Calculated properties

An O atom (bonded to 1 In and 3 Zn; 3.38 Å from the defect) at an O vacancy holding one H (charge -1; as H on metal; the missing O was bonded to 1 In and 2 Ga; nearest metals Zn at 1.7 Å, In at 1.8 Å, In at 2.3 Å, In at 2.4 Å and Ga at 3.5 Å) in amorphous indium gallium zinc oxide with an atomic ratio of In:Ga:Zn = 4:1:1 was studied in HSE06 on r2SCAN geometries (remark: such values missed their lab check; a learned potential made the glass; metals trap two of the electrons, and in HSE06 such forms are almost never as stable as charge +1), where its ¹⁷O quadrupole coupling C_Q (eQV_zz/h) equals 1.26 MHz.

Within HSE06, Ag-for-S substitution in a freestanding 2H-phase WS2 monolayer (remark: such sites, shapes and spins missed their lab check) is found to have a total spin magnetization for charge state +1 of 0.0 μ_B, a d(Ag–W) to the nearest neighbour at q = +1 of 2.86 Å, an Ag Bader charge, charge state +1 of 0.19 e, a total spin magnetization for charge state 0 of 1 μ_B, a d(Ag–W) to the nearest neighbour at q = 0 of 2.82 Å and an Ag Bader charge, charge state 0 of 0.17 e.

Within r2SCAN, an O atom (bonded to 1 In and 3 Zn; 2.77 Å from the defect) at an O vacancy (charge +2; the missing O was bonded to 1 In and 3 Zn; nearest metals Zn at 2.0 Å, Zn at 2.2 Å, Zn at 2.5 Å, In at 2.6 Å and Zn at 3.4 Å) in amorphous In-Zn oxide (In:Zn = 1:1) (remark: not checked against measurements; a learned potential made the glass; without the cell's charged background, about 0.2 eV higher per unit of positive charge; with the core hole its sign may differ) is found to have an initial-state contribution to the O 1s binding energy shift from the average over O atoms in the defect-free film of 0.12 eV and an initial-state O 1s core-level binding energy shift relative to the same atom in the defect-free structure of 0.28 eV.

Within a collision-limit estimate on r2SCAN-D4//PBE0-D3(BJ), the gas-phase reaction MgCl(OEt) → MgCl + OEt (remark: not checked against measurements) is found to have an upper-limit estimate of log10(k_∞ / s⁻¹) at T = 200 °C of -21.8, an upper-limit estimate of log10(k_∞ / s⁻¹) at T = 300 °C of -14.8 and an upper-limit estimate of log10(k_∞ / s⁻¹) at T = 400 °C of -9.8.

Within r2SCAN on HSE06 geometries, the (F_i–F_i) defect complex in hexagonal gallium(III) nitride (charge -1, spin 1/2, about Cs symmetry, nucleus: Ga with 4 N at 1.90 to 1.97 Å, 1.9 Å from the atom with the most spin, mean of 2 alike) (remark: the isotropic part lacks core polarization; in a test radical the isotropic part was over 25% off the all-electron value) is found to have an A_iso(⁶⁹Ga) of -90.8 MHz and an anisotropic part (A∥ − a_iso)/2 of the ⁶⁹Ga hyperfine interaction of -2.37 MHz.

Within scalar-relativistic r2SCAN, an isolated pair of neutral Cd and Bi atoms (lowest electronic state found, relative to the separate atoms) (remark: not checked against measurements) is found to have an interatomic potential energy U(r) at r = 0.9 Å of 544.8 eV, an interatomic potential energy U(r) at r = 1 Å of 348.6 eV and an interatomic potential energy U(r) at r = 1.1 Å of 225.3 eV.

Within RPBE//r2SCAN+rVV10, a neutral C atom on Ge's site in Cl/Ge(110) (1.36 nm² cell) (remark: r2SCAN+rVV10 missed its lab check; includes the strain of a crowded layer) is found to have an E_seg(6→surface), negative = favourable of -0.63 eV, a segregation energy, 6th atomic layer → 2nd atomic layer (negative = favourable) of -0.61 eV, a total-energy difference E_3rd layer − E_6th layer of -0.20 eV and an E_seg(6→4), negative = favourable of -0.09 eV.

Within RPBE on rescaled rev-vdW-DF2 geometries, the Al3Sc(111) slab with one Ag atom substituted at the Sc site 4.9 Å below its Al/Sc-terminated surface (remark: the same calculation in rev-vdW-DF2 missed its lab check on pure metals) is found to have an Ag-for-Sc substitution energy vs. solid silver and scandium of 2.54 eV.

H3PO4-mediated Si–N bond cleavage in the Si(NH2)2F-NH2 cluster model of SiN_x in water (3 further explicit waters, etchant at 1 mol/L, associative path) was studied in ωB97M-V/SMD//B3LYP-D4 (remark: this method missed its lab check), where its electronic energy ΔE of the product complex referenced to the free reactants equals -210.5 kJ/mol.

Within HSE06, Sb on Si's site next to interstitial Cl in diamond cubic Si (Fd-3m) (net spin 0 μB at charge +2 and 1 μB at charge +1) (remark: one charge is never the lowest (negative U); the pair isn't bound at some charges) is found to have a ΔQ in the one-dimensional configuration coordinate diagram (+2/+1) of 2.26 amu^½ Å and a max. atomic displacement, +2/+1 of 0.34 Å.

the reaction 16 TiAl(s) + Al(CH3)3(g) → 17/2 TiAl2(s) + 9/2 TiH2(s) + 3 TiC(s) was studied in RPBE//rev-vdW-DF2 (remark: this method missed its lab check, putting depositions too far uphill), where its electronic energy change of the reaction, ΔE equals -6.41 eV, its Gibbs free energy of reaction at 200 °C and 1 bar partial pressure of each gas equals -5.00 eV, its Gibbs free energy of reaction at 300 °C and 1 bar partial pressure of each gas equals -4.59 eV and its Gibbs free energy of reaction at 400 °C and 1 bar partial pressure of each gas equals -4.20 eV.

Within r2SCAN, a Ga atom (bonded to 5 O at 1.82 to 2.01 Å) in amorphous InGaZnO4 (defect-free, quenched sample 8) (remark: such values missed their lab check; a learned potential made the glass) is found to have a ⁷¹Ga quadrupole coupling C_Q (eQV_zz/h) of 29.0 MHz and a quadrupolar asymmetry of 0.54.

The point defect S_O in alpha-gallium(III) oxide (R-3c, no. 167) was studied in DD-RSH-CAM (remark: an unsure finite-size correction; the host's gap may be too wide), where its (6+/5+) CTL above the VBM equals 2.41 eV and its (6+/5+) CTL below the CBM equals 3.50 eV.

Within r2SCAN, polar orthorhombic (Pca21) Hf0.5Zr0.5O2 with Gd on 6.25% of the cation sites and compensating vacancies on 1.56% of the O sites ((001) film at +2% biaxial strain, one quasi-random Hf15Zr15Gd2O63 cell) (remark: not checked against measurements) is found to have a lattice parameter a of 5.390 Å, a lattice parameter b of 5.172 Å and a cell parameter c of 5.054 Å.

The reaction O-H* + CCTBA → O-Co2(CO)6(C6H10·H)* (CCTBA = dicobalt hexacarbonyl tert-butylacetylene) on amorphous SiO2 with 4.1 OH per nm² (1.45 nm² cell, gas at 10 Pa) was studied in transition-state theory on ωB97M-V//r2SCAN+rVV10 (remark: r2SCAN+rVV10 missed its lab check on sticking probabilities; its electronic state is in doubt; one patch of a glass that a learned potential made; the adsorbed and transition states count from slightly different forms of the surface; the reference surface relaxed to a lower form; the slab has a lower form; with estimated vibrations), where its log k (base 10, k in s⁻¹) for the surface reaction from the adsorbed state at 250 °C equals 0.7.

gaseous Ti(NH2)2(NMe2) (name: diamido(dimethylamido)titanium) was studied in PBE0-D3(BJ)//ωB97X-D3(BJ) (remark: not checked against measurements), where its IP_vert equals 6.19 eV and its adiabatic IP equals 6.04 eV.

The reaction Hf(NMe2)4 → C8H23HfN4* + H* (by C-H scission; Hf(NMe2)4 = tetrakis(dimethylamido)hafnium) at a full inhibitor layer of acetic acid (bound by AcOH → C2H3O2* + ½ H2; 7.4 per nm²), less one molecule per cell, on bare W(110) (1.48 nm² cell) was studied in r2SCAN+rVV10 (remark: not checked against measurements; a product has no bond to the surface, and might desorb), where its reaction energy from the separated reactants to the adsorbed products equals 0.87 eV.

Within r2SCAN+rVV10, wurtzite AlN with Si on 12.5% of the cation sites and compensating vacancies on 4.17% of the cation sites (stress-free, one quasi-random Al40Si6N48 cell) is found to have a unit-cell volume per cation site of 20.42 Å3, an axial ratio of 1.602 and a mean wurtzite u value of 0.3822.

A neutral N atom on Si's site in (001)-oriented silicon with a chemisorbed hydrogen adlayer (2×1 reconstruction) (2.36 nm² cell) was studied in r2SCAN+rVV10 (remark: includes a rearrangement of the surface; its k-points omit Γ, so the gap may be too wide; the dopant has lost some of that site's bonds), where its highest occupied level of the slab (with N in the second atomic layer, relative to vacuum) equals -4.69 eV and its lowest unoccupied level of the slab (with N in the second atomic layer, relative to vacuum) equals -3.76 eV.

Within r2SCAN, a dangling bond on a Si atom back-bonded to two Si atoms and one O atom near the HfO2/SiO2/Si(001) interface (model 2) (0.5 Å into the Si from interface 1, the upper (001) face of Si against SiO2, total charge +1, reaction: Si-H + H on an anion → bare Si + H2) (remark: one path at one site in one model; the same calculation in HSE06 missed its lab check) is found to have an activation energy for the reverse reaction, E_a,r of 0.73 eV.

zinc blende AlN with Zn on 8.33% of the cation sites and Zr on 8.33% of the cation sites (stress-free, one quasi-random Al40Zn4Zr4N48 cell) was studied in r2SCAN+rVV10, where its unit-cell volume per cation site equals 21.79 Å3.

Within PBE0-D3(BJ), gaseous La(NiPr2)3 is found to have a r(La-N) between the central atom and the ligand of 2.326 Å, a q(La) of the central atom, IAO of 1.09 e and a central-atom La charge from Bader charge analysis of 2.05 e.

the surface reaction SiCl2CH3_ads → CH3_ads + SiCl2_ads on NiSi2(111), Si termination was studied in rev-vdW-DF2, where its transition-state C–Si bond length for the bond being broken equals 2.20 Å, its abs(ν_imag) at the TS, rigid slab equals 300 cm^-1, its net adsorbate charge at the transition state from Bader analysis equals -0.25 e and its ZPE correction to the forward barrier equals -0.05 eV.

H–O bond cleavage in adsorbed OH, leaving H* and O*, on IrAl(110) with mixed Al/Ir termination was studied in optB88-vdW//rev-vdW-DF2 (remark: not checked against measurements), where its ΔE_rxn (species adsorbed separately) equals -0.44 eV.